| compound | space group | case | method | remark | result |
|---|---|---|---|---|---|
| BaZn3N3H6ClF4 | P1 | - | HSE | - | heat of formation -1.41 eV per atom |
| cadmium tin arsenide | R3m | - | r2SCAN+rVV10 | - | area-averaged γ of the equilibrium crystal shape (ECS) 0.55 J/m²; Wulff shape flatness 1.18; Wulff shape elongation 1; sphericity of the Wulff shape 0.92; energy of formation of a 5 nm nanocrystal 0.014 eV per atom |
| Rh2LiO4 | P2/m | - | r²SCAN | - | density ρ 6.05 g/cm3; signed distance to the hull of all other phases (positive above) 79 meV/atom; cohesive energy E_c 4.56 eV per atom; N(E_F) 0.22 per eV per atom |
| La5YO8(NO3)2 | Cmmm | - | r²SCAN | - | magnetic moment per atom 0.00 Bohr magnetons per atom |
| Ge5Nb12SiTe24 | P-1 | - | r2SCAN+rVV10 | - | modulus of rigidity (G) 25 GPa; tensile modulus 62 GPa |
| Zn3Ir5Nb5Mg2Sb2(001) | Imm2 | - | r²SCAN | may be polar | surface formation energy 1.83 J/m² |
| ThIn2I6 | P21/c | - | HSE06 with spin-orbit coupling | - | HSE06+SOC band gap 2.83 eV; HSE06 spin-splitting energy ΔE at the VBM 0.000 meV; HSE06 k-linear spin-splitting coefficient at the VBM 0.00 eV Å; HSE06 Rashba fraction of the VBM spin texture 0.00 %; HSE06 spin-splitting energy ΔE at the CBM 0.000 meV; linear spin-splitting coefficient at the conduction band minimum (HSE06) 0.00 eV Å |
| AlCa3LiAs2Se2(10-2) | P2/m | - | r2SCAN+rVV10 | - | ionization potential (IP) 3.77 eV |
| Al4Sb2Te2Se | Cc | point defect Mg_{Al} | r2SCAN+rVV10, against HSE06's band edges | - | magnesium acceptor ionization energy 0.43 eV; depth of the deepest CTL from the closest band edge 0.43 eV |
| Rh9Cu6NaO18 | P31m | - | r²SCAN | the magnetic order is undecided | magnetic moment per atom 0.00 Bohr magnetons per atom |
| Zr5Ta3N11 | Cm | - | r²SCAN | - | computed bandgap energy 0.00 eV |
| germania(111) | Pbcn | - | r²SCAN | - | surface formation energy 1.33 J/m² |
| defect chalcopyrite Al2HgS4 | - | - | r²SCAN | - | heat of formation -0.99 eV per atom |
| AgTcO3 | F-43m | - | r²SCAN | - | largest atom-resolved magnetic moment 1.10 μB; μ_0M 0.00 T; abs(P(E_F)) 0.00 %; energy gain of the FM state over the most stable alternative spin configuration -8.9 meV per magnetic atom |
| Hf5Y2La3N10 | C2/m | - | GGA-PBEsol | - | K_0 206 GPa |
| BiLi2SbO6(011) | Pnn2 | - | r²SCAN | may be polar | surface formation energy 1.12 J/m² |